DFT results

the study of a defect (r2SCAN, against HSE06's band edges) gives a nitrogen vacancy in ZrCaN2 (space group R-3m, no. 166) an energy of formation of the defect with the Fermi energy at the gap centre, in the growth limit that favours it of -1.14 eV. the study of a defect (r2SCAN, against HSE06's band edges) gives substitutional calcium on the scandium site in scandium sesquiselenide (space group Fddd, no. 70) an energy of formation of the defect with the Fermi energy at the gap centre, in the growth limit that favours it of 0.39 eV and an E_form (lowest-energy defect site, midgap EF, growth conditions favouring the defect) of 0.39 eV. the study of a defect (r2SCAN, against HSE06's band edges) predicts that an interstitial zinc atom in ordered Ge0.75Si0.25 (space group P-4m2, no. 115) has an energy of formation of the defect with the Fermi energy at the gap centre, in the growth limit that favours it of 2.55 eV and an energy to form the interstitial from its elemental reservoir at a mid-gap Fermi level of 2.55 eV. the study of a defect (r2SCAN, against HSE06's band edges, with one trapped carrier's self-interaction removed) gives substitutional arsenic on the oxygen site in SrO3 (space group Aea2, no. 41) an energy of formation of the defect with the Fermi energy at the gap centre, in the growth limit that favours it of 0.29 eV. the study of a defect (r2SCAN, against HSE06's band edges, with one trapped carrier's self-interaction removed) gives interstitial Cu in InB3O6 (space group C2) an energy of formation of the defect with the Fermi energy at the gap centre, in the growth limit that favours it of 0.84 eV and a formation energy of interstitial Cu at mid-gap, referenced to elemental Cu of 0.84 eV. the study of a defect (r2SCAN, against HSE06's band edges) gives substitutional phosphorus on the selenium site in Bi4O4Se3 (space group Amm2, no. 38) an energy of formation of the defect with the Fermi energy at the gap centre, in the growth limit that favours it of 6.30 eV. the study of a defect (r2SCAN, against HSE06's band edges) gives substitutional nickel on the boron site in magnesium heptaboride (space group Imma, no. 74) an energy of formation of the defect with the Fermi energy at the gap centre, in the growth limit that favours it of 2.91 eV. the study of a defect (r2SCAN, against HSE06's band edges, with one trapped carrier's self-interaction removed) predicts that antisite gallium on the aluminum sublattice in ordered Ga0.5Al1.5O3 (space group P-1, no. 2) has an energy of formation of the defect with the Fermi energy at the gap centre, in the growth limit that favours it of 0.06 eV. the study of a defect (r2SCAN, against HSE06's band edges) gives substitutional copper on the beryllium site in Sn2BeMgP4 (space group I-4, no. 82) an energy of formation of the defect with the Fermi energy at the gap centre, in the growth limit that favours it of 0.35 eV and an E_form (lowest-energy defect site, midgap EF, growth conditions favouring the defect) of 0.35 eV. the study of a defect (r2SCAN, against HSE06's band edges) gives interstitial H in Cu2CdGeSeS3 (space group Cm) an energy of formation of the defect with the Fermi energy at the gap centre, in the growth limit that favours it of 1.59 eV. the study of a defect (r2SCAN, against HSE06's band edges) gives an interstitial phosphorus atom in ZrSi2O6 (space group C2/c, no. 15) an energy of formation of the defect with the Fermi energy at the gap centre, in the growth limit that favours it of 4.12 eV and an energy to form the interstitial from its elemental reservoir at a mid-gap Fermi level of 4.12 eV. the study of a defect (r2SCAN, against HSE06's band edges) gives an interstitial germanium atom in barium tetragermanate-type BaSi4O9 (space group P321, no. 150) an energy of formation of the defect with the Fermi energy at the gap centre, in the growth limit that favours it of 4.24 eV and an energy to form the interstitial from its elemental reservoir at a mid-gap Fermi level of 4.24 eV. the study of a defect (r2SCAN, against HSE06's band edges, with one trapped carrier's self-interaction removed) gives substitutional gold on the mercury site in ordered Hg0.25Zn0.75S (space group Pmn21, no. 31) an energy of formation of the defect with the Fermi energy at the gap centre, in the growth limit that favours it of 0.93 eV. the study of a defect (r2SCAN, against HSE06's band edges) predicts that an interstitial gallium atom in CuAg2PSe4 (space group I-4, no. 82) has an energy of formation of the defect with the Fermi energy at the gap centre, in the growth limit that favours it of 2.62 eV and an energy to form the interstitial from its elemental reservoir at a mid-gap Fermi level of 0.77 eV. the study of a defect (r2SCAN, against HSE06's band edges) gives substitutional fluorine on the oxygen site in Ca3GeO (space group Pnma, no. 62) an energy of formation of the defect with the Fermi energy at the gap centre, in the growth limit that favours it of 0.65 eV. the study of a defect (r2SCAN, against HSE06's band edges, with one trapped carrier's self-interaction removed) gives substitutional germanium on the molybdenum site in MoCu2O4 (space group Fddd, no. 70) an energy of formation of the defect with the Fermi energy at the gap centre, in the growth limit that favours it of 1.45 eV. the study of a defect (r2SCAN, against HSE06's band edges, with one trapped carrier's self-interaction removed) predicts that substitutional strontium on the yttrium site in BiY3O6 (space group R-3, no. 148) has an energy of formation of the defect with the Fermi energy at the gap centre, in the growth limit that favours it of -0.97 eV. the study of a defect (r2SCAN, against HSE06's band edges) predicts that substitutional chromium on the boron site in AgBSe2 (space group I-42d, no. 122) has an energy of formation of the defect with the Fermi energy at the gap centre, in the growth limit that favours it of 0.90 eV. the study of a defect (r2SCAN+rVV10, against HSE06's band edges, with one trapped carrier's self-interaction removed) gives Ag on Mg's site in Mg2Cd3TeS4 (space group I-4m2) an energy of formation of the defect with the Fermi energy at the gap centre, in the growth limit that favours it of 0.41 eV and an E_form (lowest-energy defect site, midgap EF, growth conditions favouring the defect) of 0.41 eV. the study of a defect (r2SCAN, against HSE06's band edges) predicts that an interstitial sulfur atom in alpha-YPS (space group P-1, no. 2) has an energy of formation of the defect with the Fermi energy at the gap centre, in the growth limit that favours it of 3.35 eV and an energy to form the interstitial from its elemental reservoir at a mid-gap Fermi level of 3.35 eV. the study of a defect (r2SCAN, against HSE06's band edges) gives an interstitial copper atom in tungstia (space group P21/c, no. 14) an energy of formation of the defect with the Fermi energy at the gap centre, in the growth limit that favours it of -0.76 eV and an energy to form the interstitial from its elemental reservoir at a mid-gap Fermi level of -0.76 eV. the study of a defect (r2SCAN+rVV10, against HSE06's band edges) gives substitutional germanium on the tellurium site in AlCd2AgTe4 (space group I-42m, no. 121) an energy of formation of the defect with the Fermi energy at the gap centre, in the growth limit that favours it of 2.27 eV. the study of a defect (r2SCAN, against HSE06's band edges, with one trapped carrier's self-interaction removed) predicts that Li on Pb's site in PbZrO3 (space group Pbam) has an energy of formation of the defect with the Fermi energy at the gap centre, in the growth limit that favours it of 0.12 eV. the study of a defect (r2SCAN+rVV10, against HSE06's band edges, with one trapped carrier's self-interaction removed) gives substitutional thallium on the cadmium site in ordered Cd0.875Zn0.125Te (space group F-43m, no. 216) an energy of formation of the defect with the Fermi energy at the gap centre, in the growth limit that favours it of 0.58 eV and an E_form (lowest-energy defect site, midgap EF, growth conditions favouring the defect) of 0.55 eV.